{"formula": "LiVS3", "sg": "R3c", "xc": "DFT (PBEsol)", "mean electron effective mass [electron masses]": 1.22}